DFT results

Q: What does scalar-relativistic r2SCAN give for the Co + Y system (two neutral atoms in free space) (lowest-lying state found, unrestricted orbitals)?
A: The excess of α over β electrons at an interatomic distance of 0.6 Å is 2, the excess of α over β electrons at an interatomic distance of 0.7 Å is 0.00, the excess of α over β electrons at an interatomic distance of 0.8 Å is 0.00, the excess of α over β electrons at an interatomic distance of 0.9 Å is 0.00, the excess of α over β electrons at an interatomic distance of 1 Å is 0.00 and the excess of α over β electrons at an interatomic distance of 1.1 Å is 0.00.